## Li3IBr2 (Cc, no. 9)
r2SCAN+rVV10 results
nearest neighbours (Li–Br): 2.51 Å
nearest neighbours (Li–I): 2.72 Å

## C16H9NO6 (Pc, no. 7)
r2SCAN+rVV10 results
distance to the next valence band: 0.00 eV

## NiP4 (P21/c)
r2SCAN results
plasma frequency: 4.06 eV
rms Fermi velocity: 4.55 ×10⁵ m/s
resistivity times mean free path: 14.5 ×10⁻¹⁶ Ω m²
lowest plasma frequency: 3.12 eV
highest plasma frequency: 4.66 eV
resistivity times mean free path along best axis: 11.4 ×10⁻¹⁶ Ω m²

## Fe(SO4)2 (P1, no. 1)
HSE06 results
calculated band gap: 0.46 eV

## Rb2Y2Se3S (P3m1, no. 156)
r2SCAN+rVV10 results
volume: 29.3 Å³ per atom

## bowieite (rhodium(III) sulfide)
r2SCAN results
field gradient Vzz (Rh): 2.05 ×10²¹ V/m²
field gradient's asymmetry (Rh): 0.83

## CsRbHg2Cl6 (C2/c, no. 15)
r2SCAN+rVV10 results
formation energy: -1.41 eV per atom

## LiSrSnN (I4mm, no. 107)
r2SCAN results
states at Fermi level with spin-orbit coupling: 0.21 per eV per atom